YbZrSi2 (Amm2) | MACE-MPA-0 (machine-learned potential) | enthalpy of formation -0.6 eV/atom
LaH3 (lanthanum trihydride) (Fm-3m, no. 225) | PBE+D3(BJ) (remark: doubtful: it includes the strain energy of another functional's geometry) | enthalpy of formation -0.6 eV/atom